DFT results

CrNi4 (1 1 0) surface (space group I4/m, #87), 11.7 Å film; MEAM (force field); surface energy 2.10 J m-2
Y2VAsO8 (space group I-4m2, #119); rSCAN; average electron effective mass 2.14 m_0
SrPt5Sb (space group P-1, #2), neutral Sb-on-Pt antisite (site 2 of 5), 42-atom cell, from the pure elements; r²SCAN+SOC (remark: doubtful: it includes the strain energy of another functional's geometry); formation enthalpy 0.84 eV
GeBi2Te4 (space group I-4m2, #119); vdW-DF3-opt1; ΔH_f -0.05 eV atom⁻¹; vs experiment: GeBi2Te4 (R-3m): formation enthalpy -114 kJ/mol
NiZn2O4 (space group Imma, #74), substitutional Cu impurity at the Zn site (6-fold site), 1 in 8; LDA; electronic density of states near the Fermi level (within about 0.4 eV) 0.416 states/eV per atom
HfZrSe3 (space group R-3, #148); GGA-PBEsol; electronic density of states near the Fermi level (within about 0.4 eV) 0.455 states/eV per atom; ΔH_mix relative to Hf2Se3 (R-3) and Zr2Se3 (R-3) 1.455 meV/atom
Hg2Zn4SeTe5 (space group Cm, #8), neutral vacancy on the Zn sublattice (site 3 of 4), 36-atom cell, from the pure elements; PET-OMAD-S (machine-learned potential); formation enthalpy 1.98 eV
Ni3Fe (0001) surface (space group P63/mmc, #194), 8.0 Å film; r²SCAN+rVV10; vacuum work function 5.18 eV
rhombohedral BaTiO3, substitutional Ca impurity at the Ba site, 1 in 9; r²SCAN+D3(BJ)-ATM+SOC (remark: doubtful: it includes the strain energy of another functional's geometry); energy of substitution 0.32 eV
AgSbSe3 (1 0 0) surface (space group C2/m, #12), 6.8 Å film; LDA (remark: doubtful); vacuum work function 5.50 eV
Ti4W (space group P21/m), (010) surface, 9.1 Å film; GGA-PBEsol; surface energy 2.14 J m-2
NbMoSi (space group Pnma), (001) surface, 12.0 Å film; vdW-DF-cx (remark: doubtful: it includes the strain energy of another functional's geometry); surface energy 2.86 J m-2
Mg2GaIn3O8 (space group R3m, #160); GGA-PBEsol; calculated bandgap energy 1.34 eV
NaLiTe (space group Pnma, #62), substitutional Br impurity at the Te site, 1 in 8; TASK; total spin moment m_s of the cell 1.001 Bohr magnetons; maximum site-projected spin moment 0.015 Bohr magnetons
Ir2ZnAl (space group P4/mmm), neutral Ir vacancy, 32-atom cell, from the pure elements; r²SCAN+D3(BJ)-ATM (remark: doubtful: it includes the strain energy of another functional's geometry); formation enthalpy 1.89 eV
Pd4SiP (space group Fddd, #70), substitutional Ge impurity at the Si site, 1 in 4; GGA-PBEsol; energy of substitution 0.62 eV
BaCrO4 (1 0 0) surface (space group Pnma, #62), 4.5 Å film; HSEsol; VBM depth below vacuum 7.80 eV
YScN2 (space group Pmm2), neutral Sc-on-Y antisite (site 3 of 4), 32-atom cell, from the pure elements; LDA (remark: doubtful: it includes the strain energy of another functional's geometry); formation enthalpy -0.04 eV
zircon-type ScVO4 (space group I41/amd), (110) surface, 7.2 Å film; r²SCAN; EA 5.18 eV
FePd8Ni2 (space group C2/m, #12); r²SCAN+rVV10; electronic density of states near the Fermi level (within about 0.4 eV) 0.837 states/eV per atom; spin polarisation of the electronic states near the Fermi level -54.97 %; maximum site-projected spin moment 3.589 Bohr magnetons
V3W2Mo3 (1 0 0) surface (space group Immm, #71), 7.7 Å film; r²SCAN+SOC; calculated bandgap energy 0.00 eV
Ba4Ir3RhSb4F4 (space group I-42m, #121); GGA-PBEsol; electronic density of states near the Fermi level (within about 0.4 eV) 0.450 states/eV per atom; ΔH_mix relative to BaRhSbF (P4/nmm) and BaIrSbF (P4/nmm) -0.577 meV/atom
Hf3Se (space group Cmcm), Sn substituting for Hf (15-fold site), 1 in 18; HSE; electronic density of states near the Fermi level (within about 0.4 eV) 0.475 states/eV per atom
CdZnTe2 (space group P3m1), Hg substituting for Zn, 1 in 9; r²SCAN+rVV10; calculated largest E_g near the Fermi energy 1.110 eV; calculated HOMO-LUMO energy gap ΔE_HL 1.110 eV